When a C atom (bonded to F and 2 C, and to Al of the surface) of intact adsorbed hexafluorobutadiene on bare (10-10) face of AlN (adsorbate coverage of 1.08 per nm²) is calculated with r2SCAN ΔSCF on r2SCAN+rVV10 geometries (remark: its lab check passed, but had no case like this; at best metastable, as a reacted form is lower), the core-level C 1s binding energy (from the vacuum level of the adsorbate-free surface, calibrated to one measured line) is 291.39 eV.